Q: What does r2SCAN meta-GGA give for Ba<sub>2</sub>MoSnAs<sub>4</sub> [P4<sub>2</sub>/mcm]?
A: The density is 5.66 g/cm^3, the E<sub>hull</sub> (compound itself excluded from the hull) is 219 meV/atom, the cohesive energy per atom is 3.67 eV/atom and the DOS at the Fermi level is 0.33 per eV per atom.

Q: What does r²SCAN+rVV10 give for nitronium nitrate (N<sub>2</sub>O<sub>5</sub>)?
A: The density is 2.27 g/cm^3 and the cohesive energy per atom is 3.58 eV/atom.
As measured, it has a density of 2 g/cm³ (hexagonal, 291 K).